Computed values

We ran r2SCAN on scandium orthoaluminate perovskite and found that its temperature derivative of the energy gap near 300 K at constant lattice parameters, from r2SCAN lattice dynamics is -0.534 meV/K.